Simulation summary

Within r²SCAN on r²SCAN+rVV10 geometries, a vacancy of O at the 180° domain wall on (010) in polar orthorhombic (Pca21) HfO2 (with the tetragonal pattern reversed and the polar layers in register, which is locally Pbca, charge 0, defect at (0.25, 0.75, 0.25) of the non-polar parent's cell, 3-fold O site, one defect per 53 Å² of wall, wall moving with oxygen staying in its cation tetrahedron) (remark: not checked against measurements) is found to have an Eb (wall step through the defect, easier direction) of 1.824 eV, an energy barrier for the DW to step through the point defect, hard direction of motion of 1.881 eV, an overall energy barrier for the domain wall to pass the defect, easier direction of 2.076 eV, a largest overall uphill energy for the domain wall to get past the defect, harder of the two directions of 2.076 eV and a domain-wall motion barrier without the defect, for the same wall area of 2.063 eV.
Within scalar-relativistic r²SCAN, the B + Ta system (two neutral atoms in free space) (lowest-energy spin-unrestricted solution found) is found to have a ⟨S**2⟩ at r = 0.45 Å of 2.01, a ⟨S**2⟩ at r = 0.5 Å of 2.01, a ⟨S**2⟩ at r = 0.6 Å of 2.01, a ⟨S**2⟩ at r = 0.7 Å of 1.00, a ⟨S**2⟩ at r = 0.8 Å of 1.00 and a ⟨S**2⟩ at r = 0.9 Å of 2.01.
the C11b MoSi2(110) / about 5 Å of melt-quenched TiN / C11b MoSi2(110) junction (lowest total energy among 3 small samples, stack order bottom → top, close-packed rows aligned parallel) was studied in LAK + Landauer transport (remark: the same calculation in r2SCAN missed its lab check on sharp joins of pure metals; a learned potential made the glass; the film has reacted with the leads; sensitive to the cell, as the crystal has few channels), where its RA equals 23.2 fΩ m², its mean electron reflectivity equals 70.9 % and its ballistic Landauer conductance per unit area equals 0.03056 ×10¹⁵ S/m².
the aqueous oxidation of the Si-Si bond of Si(OSiH3)(SiH3)2-SiH3 (a cluster model of silicon under its native oxide) by peracetic acid (stepwise oxidation mechanism, 3 additional explicit waters, etchant concentration 1 mol/L) was studied in r²SCAN-D4/SMD//B3LYP-D4 (remark: this method missed its lab check; the change with temperature is unreliable), where its decadic logarithm of the Eyring–Polanyi rate per bond in s⁻¹ at 80 °C with etchant at 1 mol dm⁻³ equals 2.0.
Within DFT-HSE06, a Ga dangling bond (backed by three N) near the interface of SiO2 on GaN(1-100) (0.7 Å into the GaN from interface 2) (remark: one site in one model; this method missed its lab check) is found to have a Fermi contact coupling of 69Ga at the atom carrying the most spin, charge state 0 of 4050.9 MHz.
Within ωB97M(2)//PBE0-D3(BJ), the gas-phase reaction Ru(C4H6)(CO)3 → Ru(C4H6)(CO)2 + CO (C4H6: butadiene) (remark: this method missed its lab check) is found to have a reaction enthalpy for bond cleavage at 298 K of 174.8 kJ/mol.
Within DFT-r2SCAN, molecular O2 at an interstitial site in a-Ga-Zn-O (Ga:Zn atomic ratio 2:1) (charge -2, as a peroxide ion, with O bonded to Zn at 1.97 Å, Zn at 2.01 Å, and O bonded to Ga at 1.87 Å, Zn at 2.06 Å) (remark: a learned potential made the glass) is found to have an interatomic distance in the O–O bond of 1.471 Å, a highest harmonic vibrational frequency of the defect atoms (host fixed) of 899 cm⁻¹ and a ⟨q_Bader⟩ of those O atoms of -0.71 e.
Within transition-state theory on r²SCAN+rVV10, MoCl5 adsorbed on a full inhibitor layer of 3-hexyne (bound by hexyne → C6H9* + ½ H2; 3.0 per nm²) on clean platinum (111) surface (slab cell with a surface area of 1.67 nm²) (remark: not checked against measurements; each molecule is taken to wait as the bound ion; the adsorbed precursor is ionized, so this holds only at about one per cell; with estimated vibrations) is found to have an Arrhenius activation energy for molecular desorption (400 °C) of 1.55 eV, a log10 of the attempt frequency for molecular desorption in s⁻¹ at 400 °C of 16.8, a log10 k_des (k_des in s⁻¹) for desorption of the intact molecule at 250 °C of 1.8, a log10 k_des (k_des in s⁻¹) for desorption of the intact molecule at 400 °C of 5.2 and a log10 k_des (k_des in s⁻¹) for desorption of the intact molecule at 550 °C of 7.3.
Within PBEsol on rescaled r²SCAN geometries, a free-standing (111) slab, 0.88 nm thick, of cubic rhodium (space group No. 225) (number of atomic layers: 4, T: 300 K, transport axis: [10-1]) (remark: not checked against measurements) is found to have a G_ball/W (ΔEF = -0.2 eV) of 22.6 G₀/nm, a G_ball/W (ΔEF = -0.1 eV) of 22.1 G₀/nm, a G_ball/W (ΔEF = +0.1 eV) of 20.5 G₀/nm and a G_ball/W (ΔEF = +0.2 eV) of 20.3 G₀/nm.
Within r²SCAN+rVV10, the etch step (*O)3Si(CH3) + H2O(g) → (*O)3Si(OH) + CH4(g) (H2O replacing CH3) on a-SiO2 (4.1 Si-CH3/nm²) (reacting Si initially has nearest neighbors O at 1.62, 1.64 and 1.67 Å and C at 1.85 Å and loses its bond to the one at 1.85 Å, 1.45 nm² cell) (remark: may include the release of crowding strain; one patch of a glass that a learned potential made; one site of one small amorphous model) is found to have a bond length d_Si–O in the product for the bond formed in the reaction of 1.63 Å.
Within harmonic transition-state theory on optB88-vdW//rev-vdW-DF2, CH2CO* → CHCO* + H* on Mo(110) (remark: the same calculation in rev-vdW-DF2 missed its lab check on barriers) is found to have a log10 of the forward rate coefficient in s⁻¹ at 200 °C of 7.3, a log10 of the forward rate coefficient in s⁻¹ at 300 °C of 8.3, a log10 of the forward rate coefficient in s⁻¹ at 400 °C of 9.0, a base-10 logarithm of the per-site reverse rate constant in s⁻¹ at 300 °C and unit coverages of 3.0 and a log10 of the reactive sticking coefficient at 300 °C of 0.0.
a 2-atom Rh cluster on Si(100)-(2×1), with one NH2 and one H on each dimer, and every NH2 on the same side of the row (lowest form found, including any reaction with the surface) was studied in rev-vdW-DF2 (remark: the same calculation in r2SCAN+rVV10 missed its lab check; may include a change of the surface itself; an atom lies within the surface; it reacts with the surface, and a lower structure may well be missing), where its energy per atom relative to the bulk metal equals 0.71 eV and its binding energy per atom relative to free atoms (positive = bound) equals 5.40 eV.
Within r²SCAN+rVV10, one H2 molecule in non-crystalline GeS2 (saddle-point configuration at one amorphous cell's bottleneck, nearest atom 2.71 Å from the bottleneck center in the gas-free matrix, minimum penetrant–matrix distance H–S 2.71 Å) (remark: a learned potential made the glass) is found to have a highest harmonic vibrational wavenumber of the guest in the rigid glass of 4340 cm⁻¹, a 2nd highest harmonic vibrational wavenumber of the guest in the rigid glass of 470 cm⁻¹, a harmonic vibrational frequency of the guest's 3rd highest mode with the glass atoms frozen of 360 cm⁻¹, a harmonic vibrational frequency of the guest's 4th highest mode with the glass atoms frozen of 340 cm⁻¹ and a harmonic vibrational frequency of the guest's 5th highest mode with the glass atoms frozen of 310 cm⁻¹.
Within HSE06 on r²SCAN geometries, an In atom (bonded to 6 O; 3.92 Å from the defect) at interstitial H (charge -1; as H on metal; nearest metals Zn at 1.7 Å, In at 1.9 Å, In at 2.9 Å, Zn at 3.1 Å and In at 3.5 Å) in amorphous phase of In-Ga-Zn-O with 5:1:3 cation stoichiometry (remark: such values missed their lab check, which had only other elements; a learned potential made the glass; usually not the lowest form at this charge; includes a lasting rearrangement of the glass) is found to have a ¹¹⁵In quadrupolar coupling constant C_Q of 143 MHz.
Within r²SCAN+rVV10, GaMe3 adsorbed on θ-TaN(0001), with a full layer of NH in the places of the next N (coverage 1.12 per nm², intact) (remark: not checked against measurements; an idealized termination) is found to have an Ead (negative values indicate attraction to the surface) of -0.62 eV.
Within r²SCAN+rVV10, the band of the C-H stretch of CH bonded to three Si (one mode per cell) at the reacting site after the step SiH4(g) → SiH3* + H* (at an atom of a step's edge and the lower terrace's nearest (bare Si and bare C); with very narrow terraces) on otherwise H-covered 4H-SiC(000-1) with bilayer steps (A_cell = 2.6 nm²) (remark: the product may have lower forms) is found to have a d_avg of the bonds involved in the stretching mode of 1.100 Å and an interatomic force constant along the bond axis, from the Cartesian Hessian of 29.2 eV/Å².
gaseous Ru(CO)3(tBu-dad) (name: tricarbonyl(1,4-di-tert-butyl-1,4-diazabutadiene)ruthenium) was studied in B2GP-PLYP-D3(BJ)//ωB97X-D3(BJ) (remark: not checked against measurements), where its anion vertical detachment energy equals 1.37 eV.
the aqueous cleavage of the Ta-N bond of TaO(OH)2-NHTaO(OH)2 (a cluster model of the oxidised surface of a nitride of Ta) by OH⁻ (3 further explicit waters, etchant at 1 mol/L, hydrolysis) was studied in ωB97M-V/SMD//B3LYP-D4 (remark: this method missed its lab check; the change with temperature is unreliable; the metal has fewer neighbors than in many solids, so may react far more easily than its film; the metal may hold too few waters; ωB97M-V's barriers on metals are below measured ones; forms with a further bridge, which can be much lower, were left out), where its effective activation Gibbs energy at 80 °C (maximum rise above the lowest preceding minimum, reactants included) equals 35.1 kJ/mol and its decadic logarithm of the Eyring–Polanyi rate per bond in s⁻¹ at 80 °C with etchant at 1 mol dm⁻³ equals 7.7.
Si_S point defect in suspended monolayer 2H-WS2 was studied in dielectric-dependent range-separated hybrid r²SCAN (remark: such values missed their lab check), where its donor level (+1/0) above Ev equals 0.20 eV, its donor level (+1/0) below Ec equals 2.73 eV, its (+1/0) transition level referenced to vacuum equals -6.24 eV, its acceptor level (0/-1) above Ev equals 1.16 eV, its acceptor level (0/-1) below Ec equals 1.77 eV and its (0/-1) transition level referenced to vacuum equals -5.27 eV.
Within LAK on r²SCAN geometries, InGaZnO4:Nb (R3m, 11.1% substitution on the Zn site, [Nb] = 1.4×10²¹ cm⁻³) (crystalline, separate Ga and Zn layers, periodic dopants (q = 0), undoped r2SCAN cell, w/o SOC) (remark: not checked against measurements; the mass is rough, as the band is strongly mixed) is found to have a doped-to-undoped band velocity ratio at the Fermi surface, corrected for supercell band folding of 0.91.
gaseous ZnEt2(py)⁻ (doublet, anion of: diethyl(pyridine)zinc) was studied in ωB97X-D3(BJ), where its zero-point energy equals 5.844 eV.
Within rev-vdW-DF2, Ni(iPr-dad)2 adsorbed on Ni-terminated δ-Ni2Si(100) (axes b < a < c) (iPr-dad: 1,4-diisopropyl-1,4-diazabutadiene) is found to have a shortest interfacial N–Ni bond, adsorbate N to surface Ni of 2.04 Å, a shortest interfacial C–Ni bond, adsorbate C to surface Ni of 2.05 Å, a shortest interfacial H–Ni bond, adsorbate H to surface Ni of 1.79 Å, a d_max(C-C) within the adsorbate of 1.53 Å, a d_max(Ni-N) within the adsorbate of 1.98 Å and a d_max(C-N) within the adsorbate of 1.49 Å.
Within r²SCAN on r²SCAN+rVV10 geometries, one Cl2 molecule in amorphous Si4O5N2 (remark: not checked against measurements; a learned potential made the glass; for the intact gas, which may also react with the glass) is found to have a dissolution energy at the most favourable site (referenced to the free gas, negative for binding, 5-cell median) of 0.35 eV.
a free-standing (-111) film of 8 cation layers cut from monoclinic (P21/c) Hf0.5Zr0.5O2 (Hf and Zr in alternate planes, with 4 × (O replaced by 2 F) on each face per 44 Å² cell) was studied in r²SCAN+rVV10 (remark: not checked against measurements), where its mean bond length of F bound to 3 cations (inside the film) equals 2.29 Å and its mean Bader charge of F bound to 3 cations (inside the film) equals -0.79 e.
HfBr4 on the diamond (100) (2×1) reconstructed surface with each dimer atom capped by one H (molecularly adsorbed at 0.99 per nm²) was studied in HSE06-D3//r²SCAN+rVV10 (remark: not checked against measurements), where its Ead (negative values indicate attraction to the surface) equals -0.59 eV.
Within LAK + Boltzmann transport with a constant mean free path, V8N (space group P42/mnm) (r2SCAN structure) (remark: not checked against measurements) is found to have a transverse orbital magnetoresistance Δρ/ρ at Bλ = 100 T nm (averaged over three axes) of 3.9 %, a transverse orbital magnetoresistance Δρ/ρ at Bλ = 1000 T nm (averaged over three axes) of 72 %, an orbital magnetoresistance with field parallel to current (average of three axes, B times mean free path = 100 T nm) of 1.6 % and an orbital magnetoresistance with field parallel to current (average of three axes, B times mean free path = 1000 T nm) of 25 %.
Within RPBE on r²SCAN geometries, a substitutional ruthenium impurity at the silicon site (Ru_Si) in orthorhombic titanium disilicide (space group No. 70) (remark: not checked against measurements) is found to have a dissolution energy of Ru with elemental bulk Ru and Si as reference states of 1.22 eV.
Within PBEsol ΔSCF on r²SCAN+rVV10 geometries, a C atom (in C9H10O2Ru; bonded to H, 2 C and Ru; one of 5 alike) of reacted RuCpEt(CO)2 (inserted into a surface Si-N bond) on amorphous Si3N4 with areal densities of 4.3 × 10¹⁴ NH2/cm² and 4.3 × 10¹⁴ NH/cm² (surface concentration Γ = 0.86 nm⁻²) (remark: its lab check passed, but had no case like this; one small patch, and a learned potential made the glass; the surface is metastable, as it has a lower form; other products may be lower) is found to have a C 1s core-level binding energy (CLBE, from the surface's pre-adsorption vacuum level, aligned to one measured peak) of 288.65 eV.
The O knock-on in alumina (corundum phase, 190 atoms, 0 K, one run, recoil atom 4-fold coordinated by Al, initial kinetic energy 42.8 eV, directed at ≈3° to [11-20] and 24° to the vector toward a coordinating atom, along a line passing 0.2 Å from the O atom 4.8 Å in front) was studied in r²SCAN molecular dynamics, where its PKA displacement magnitude Δr(t = 28.74 fs) equals 3.06 Å, its PKA displacement magnitude Δr(t = 42.77 fs) equals 3.51 Å, its PKA displacement magnitude Δr(t = 61.84 fs) equals 3.59 Å, its PKA displacement magnitude Δr(t = 94.38 fs) equals 3.97 Å, its PKA displacement magnitude Δr(t = 138.94 fs) equals 3.98 Å and its PKA displacement magnitude Δr(t = 210.92 fs) equals 4.22 Å.
A Pt atom (bonded to 8 C) of intact adsorbed Pt(MeCp)Me3 on Si-terminated bare CoSi2(111) surface (outermost trilayer Si-Co-Si) (surface concentration Γ = 0.91 nm⁻²) was studied in RPBE ΔSCF on r²SCAN+rVV10 geometries (remark: its lab check passed, but had no case like this; its calibration, in a metal, may not carry over; a charge-transfer final state, so the main line may lie higher; less sure for a transition metal in a compound), where its Pt 4f7/2 core-level binding energy relative to EF (calibrated against one experimental peak) equals 73.36 eV.
Within scalar-relativistic r²SCAN, the Al + Tl system (two neutral atoms in free space) (zero of energy at infinitely separated atoms, lowest electronic state obtained) (remark: not checked against measurements) is found to have an interaction energy ΔE_int at 0.6 Å of 870.0 eV, an interaction energy ΔE_int at 0.7 Å of 522.8 eV, an interaction energy ΔE_int at 0.8 Å of 329.5 eV and an interaction energy ΔE_int at 0.9 Å of 209.7 eV.
Within B2GP-PLYP-D3(BJ)//ωB97X-D3(BJ), gaseous Hf(iPr)Cl3 (name: trichloro(isopropyl)hafnium) (remark: not checked against measurements) is found to have a vertical ionisation energy (VIE) of 9.35 eV, an ionization energy (adiabatic) of 8.55 eV, an EA_v of 0.05 eV, an adiabatic electron affinity (EA_a) of 0.68 eV and an anion vertical detachment energy of 1.72 eV.